Computed values

## few-layer MoSe2 (N = 4, stacking order AbA BcB AbA BcB), sites lettered from the bottom, anions in capitals
HSE06 on r2SCAN+rVV10 geometries results
remark: not checked against measurements
absolute Γ-point VBM position (referenced to the vacuum above): -5.465 eV
VBM weight on layer 1 from the bottom: 10 %
VBM weight on layer 2 from the bottom: 44 %
VBM weight on layer 3 from the bottom: 37 %
VBM weight on layer 4 from the bottom: 9 %
conduction band edge Ec at 0.56 of the Γ–K distance from the zone center, relative to the vacuum level on the upper side: -3.913 eV

## 5-layer stack of BN in Ab Ca Bc Ab Ba stacking, sites lettered from the bottom, anions in capitals
rev-vdW-DF2 with spin-orbit coupling results
remark: not checked against measurements
E_VBM relative to the top-surface vacuum level, at k = Γ + 0.95(K − Γ): -6.040 eV
VBM weight on layer 1 from the bottom: 0.00 %
VBM weight on layer 2 from the bottom: 0.00 %
VBM weight on layer 3 from the bottom: 1 %
VBM weight on layer 4 from the bottom: 37 %
VBM weight on layer 5 from the bottom: 63 %